ScAlN2 [C2/m, No. 12] / DFT-PBE (remark: doubtful) / hole mass (harmonic mean over directions) 0.415 m_e
Ta3VO10 [Pm, No. 6] / DFT-PBE (remark: doubtful) / hole mass (harmonic mean over directions) 2.514 m_e
wolframite InTaO4 [P2/c] / DFT-PBE / hole mass (harmonic mean over directions) 2.117 m_e
Na2H2OSe [Pm, No. 6], P = 8 GPa / PBE+D3(BJ) / hole mass (harmonic mean over directions) 0.731 m_e
MoCrO6 [Pm, No. 6] / PBE+D3(BJ) (remark: doubtful) / hole mass (harmonic mean over directions) 2.213 m_e
CsPb2Br5 [I4/mcm, No. 140] / DFT (LDA) / hole mass (harmonic mean over directions) 1.159 m_e
HfSnSi2O8 [Immm, No. 71] / DFT (r2SCAN) / hole mass (harmonic mean over directions) 1.537 m_e
anti-CdCl2-type caesium oxide, -3.6% biaxial strain in (0001), no Poisson relaxation / MS2 / hole mass (harmonic mean over directions) 2.208 m_e / energy relative to the unstrained cell 9.690 meV/atom / mean in-plane stress, positive in tension -1.278 GPa
beta-magnesium dichloride [P-3m1, No. 164], (0001) biaxial strain, ε = +1.5% / DFT (LDA) / hole mass (harmonic mean over directions) 1.018 m_e / energy relative to the unstrained cell 2.232 meV/atom / mean in-plane stress, positive in tension 1.302 GPa
YSc2In2N5 [R3m, No. 160] / DFT-PBE / hole mass (harmonic mean over directions) 0.410 m_e
ScGaN2 [R-3m, No. 166] / DFT (LDA) / hole mass (harmonic mean over directions) 0.656 m_e
Ga2AlP3 [P3m1], +1.2% shear strain between [11-20] and [1-100] / DFT-PBE / hole mass (harmonic mean over directions) 0.267 m_e / energy relative to the unstrained cell 0.504 meV/atom / shear stress 0.649 GPa